According to HISS, AlB2P2Sb (P3m1) has a calculated band gap of 1.26 eV.